crystal; symmetry; system; method; remark; density of states within about 0.2 eV of the Fermi energy [states/eV per atom]
As2 Mg1 Sn1; R3m, rhombohedral; -3% uniaxial strain along [0001]; DFT (PBE); doubtful; 0.057